Computed values

* GaF3(01-12), fivefold site, vacancy left by removing a top Ga atom (originally bonded to 5 F) and 3 F, 2.01 nm² supercell: r²SCAN+rVV10 (remark: not checked against measurements) change in energy once the other metal atoms can change sites -0.32 eV